Hf5AlPb2(101) surface [I4/mcm, tetragonal], slab thickness = 4.9 Å; HSE03; vacuum work function: 4.24 eV
SrAlSiN3 [P2_1, monoclinic], neutral Si_Al, supercell of 48 atoms; DD-r2SCANH (remark: doubtful: the k-mesh, or the interpolation on it, may be too coarse); theoretical largest gap near EF: 5.014 eV; total magnetic moment per cell: 0.500 μB
Rb2As3 [Fmmm], neutral As interstitial, 30-atom cell, As-rich; WC (remark: doubtful: it includes the strain energy of another functional's geometry); formation enthalpy: 0.99 eV
HfZr2ZnP [Cmc2_1, orthorhombic]; GAM (remark: doubtful: it relaxed to a cell whose proportions differ from the given one's by over 8%); electronic DOS in a window of about ±0.4 eV centered on the Fermi energy: 0.690 states/eV per atom; energy relative to the composition-weighted average of Zr3ZnP and Hf3ZnP in their Cmcm forms: -3.726 meV atom⁻¹